Computed values

- SiGe (Pnma), (001) surface, 3.4 Å film, hydrogen-capped: rev-vdW-DF2 (remark: doubtful: it includes the strain energy of another functional's geometry) excess energy per unit surface area vs. the bulk and free H$_2$ molecules 0.306 J/m²
- niobium hemicarbide (Nb$_2$C) (P$\bar{3}$m1, trigonal): PET-OMat-S (machine-learned potential) formation energy per atom -0.50 eV/atom [experimental value: Nb2C (hexagonal): formation enthalpy -186.2 kJ/mol (298 K)]
- α-copper indium selenide: r2SCAN (remark: doubtful: the gap is so narrow that the bands may be crossed or inverted) calculated lowest direct band-gap energy E$_{dir}$ 0.039 eV [experimental value: band gap 0.98 eV (chalcopyrite)]
- LiPtF$_6$ (R$\bar{3}$, rhombohedral), neutral native F interstitial (F$_{i}$), 32-atom supercell: rev-vdW-DF2 DOS within ~0.4 eV of E$_F$ 0.595 states/eV per atom